Simulation summary

r2SCAN+U run on NaFe(SO4)F·2H2O (P21/m, no. 11), (101) slab, top layer 2 H, then 2 H, 2 O, O and NaS, from the bulk band edges finished: electron affinity = 1.01 eV